Computed values

1. MoF₆* → MoF₅* + F* on Mo(321) precovered with 10.8 F/nm², A = 1.11 nm²: harmonic transition-state theory on rev-vdW-DF2 (remark: this method missed its lab check on clean surfaces' barriers; any barrier to entering the layer is left out; may be too fast, as any rise to the separated fragments isn't counted) log10 of the reaction probability per collision from the gas (300 °C, if the layer doesn't block it) 0.0
2. reaction H2* → 2 H* on Al-terminated γ-TiAl(110) precovered with 11.0 Cl per nm², A = 1.37 nm²: harmonic transition-state theory on RPBE//rev-vdW-DF2 (remark: the layer has a lower arrangement that the search missed; the barrier may be too high, as the path starts above the reactants' lowest state; the surface itself rearranges; counts from the reactant's rearranged layer; the top may be too high, as its layer is in a higher form than the reactant's; may include a further rebuilding of the surface; the layer is metastable; the saddle is mainly another motion than the bond's breaking) log10 of the reaction probability per collision from the gas (300 °C, if the layer doesn't block it) -18.8
3. the reaction AlH3(N(CH3)3)* → AlH3* + N(CH3)3* on Al/Ni-terminated NiAl(110) precovered with 3.0 (EtCp) per nm², 1.64 nm² cell: harmonic transition-state theory on RPBE//rev-vdW-DF2 (remark: the layer rearranges into a higher form than its reference, and a lower one may exist; any barrier to entering the layer is left out; only an estimate, as no saddle converged; may be too fast, as any rise to the separated fragments isn't counted) log10 of the reaction probability per collision from the gas (300 °C, if the layer doesn't block it) -14.7
4. the reaction SiH3Cl* → SiH2Cl* + H* on Si/Ti-terminated Ti5Si3(0001): harmonic transition-state theory on optB88-vdW//rev-vdW-DF2 (remark: the same calculation in rev-vdW-DF2 missed its lab check on barriers; the saddle has no imaginary mode on a rigid slab; the program warned about an electronic state; the barrier may be too low, as DFT didn't follow the whole path; it probably has a faster way to split) log10 of the reaction probability per collision from the gas (300 °C) 0.0
5. the reaction Si3H8* → SiH3SiH2* + SiH3* on Ni-terminated δ-Ni2Si(100) (axes b < a < c) precovered with 2.9 CH2CHCH2 per nm², 1.05 nm² cell: harmonic transition-state theory on r2SCAN+rVV10//rev-vdW-DF2 (remark: the same calculation in rev-vdW-DF2 missed its lab check on clean surfaces' barriers; the layer rearranges into a higher form than its reference, and a lower one may exist) log10 of the reaction probability per collision from the gas (300 °C, if the layer doesn't block it) 0.0
6. dissociation of adsorbed MoOCl₄ into adsorbed MoOCl₃ and Cl on H-covered, Si-terminated tetragonal MoSi₂(112) (7.3 H nm⁻²), A = 1.24 nm²: harmonic transition-state theory on r2SCAN+rVV10//rev-vdW-DF2 (remark: the same calculation in rev-vdW-DF2 missed its lab check on clean surfaces' barriers; the saddle has no imaginary mode on a rigid slab; the surface itself rearranges; the layer rearranges into a higher form than its reference, and a lower one may exist; any barrier to entering the layer is left out; may be too fast, as any rise to the separated fragments isn't counted) log10 of the reaction probability per collision from the gas (300 °C, if the layer doesn't block it) 0.0
7. (CH₃)₂NNH₂* dissociation to CH₃N(CH₂)NH₂* and H* on Ir(111) with 1.9 preadsorbed methylcyclopentadienyl groups per nm², A = 1.61 nm²: harmonic transition-state theory on optB88-vdW//rev-vdW-DF2 (remark: the same calculation in rev-vdW-DF2 missed its lab check on clean surfaces' barriers; any barrier to entering the layer is left out; may be too fast, as any rise to the separated fragments isn't counted) log10 of the reaction probability per collision from the gas (300 °C, if the layer doesn't block it) -0.4
8. surface reaction SiH₃N(CH₃)₂* → SiH₂N(CH₃)₂* + H* over Si-terminated CoSi₂(111) with a preadsorbed cyclopentadienyl density of 4.0 per nm², A = 1.49 nm²: harmonic transition-state theory on optB88-vdW//rev-vdW-DF2 (remark: the same calculation in rev-vdW-DF2 missed its lab check on clean surfaces' barriers; the layer has a lower arrangement that the search missed; the saddle has no imaginary mode on a rigid slab; the layer rearranges into a higher form than its reference, and a lower one may exist; may be too fast, as any rise to the separated fragments isn't counted) log10 of the reaction probability per collision from the gas (300 °C, if the layer doesn't block it) -11.2
9. HCOOH(a) → HCOO(a) + H(a) on Ru(0001) precovered with 1.3 2,3-dimethylbutadiene/nm², 1.59 nm² cell, dmbd: 2,3-dimethylbutadiene: harmonic transition-state theory on r2SCAN+rVV10//rev-vdW-DF2 (remark: the same calculation in rev-vdW-DF2 missed its lab check on clean surfaces' barriers; any barrier to entering the layer is left out) log10 of the reaction probability per collision from the gas (300 °C, if the layer doesn't block it) 0.0
10. dissociation of adsorbed Al(CH₃)₃ into adsorbed Al(CH₃)₂ and CH₃ on the Al/Ir-terminated IrAl(110) surface bearing 2.9 PF₃ per nm², A = 1.02 nm²: harmonic transition-state theory on r2SCAN+rVV10//rev-vdW-DF2 (remark: the same calculation in rev-vdW-DF2 missed its lab check on clean surfaces' barriers; no saddle, as the path falls straight to the products) log10 of the reaction probability per collision from the gas (300 °C, if the layer doesn't block it) 0.0
11. Al(C₂H₅)₃* dissociation to Al(C₂H₅)₂* and C₂H₅* on the Al-terminated Al₃Ta(110) surface at a precoverage of 7.2 Cl nm⁻², A = 1.4 nm²: harmonic transition-state theory on r2SCAN+rVV10//rev-vdW-DF2 (remark: the same calculation in rev-vdW-DF2 missed its lab check on clean surfaces' barriers; the barrier may be far too high, as the path may not begin at the reactant's lowest pose; the surface itself rearranges; counts from the reactant's rearranged layer; the top may be too high, as its layer is in a higher form than the reactant's; may include a further rebuilding of the surface; any barrier to entering the layer is left out; may be too fast, as any rise to the separated fragments isn't counted) log10 of the reaction probability per collision from the gas (300 °C, if the layer doesn't block it) -5.9
12. AlH(CH₃)₂* → Al(CH₃)₂* + H* step on Al-terminated RuAl(100) at a CO precoverage of 11.2 nm⁻², A = 1.07 nm²: harmonic transition-state theory on RPBE//rev-vdW-DF2 (remark: the surface itself rearranges; the layer rearranges into a higher form than its reference, and a lower one may exist) log10 of the reaction probability per collision from the gas (300 °C, if the layer doesn't block it) -38.8